{"compound": "borophosphosilicate glass with a 3:2:14 molar ratio of boron to phosphorus to silicon (model composition Si28B6P4O75)", "system": "reaction P=O + H2 → P(H)-OH of one molecule with one P=O bond, at one 1.46 Å bond picked as typical, with the attacked P bonded to 4 O, and the double bond's O to 1 P, at the transition state", "method": "r²SCAN+rVV10", "remark": "the glass is a bond-switching model", "net Bader charge of the phosphorus atom under attack [e]": 3.66, "AIM charge on the O of the double bond [e]": -1.39, "AIM charge on the attacking hydrogen atom from the reactant molecule [e]": -0.43, "QTAIM charge of the transferred H atom [e]": 0.46}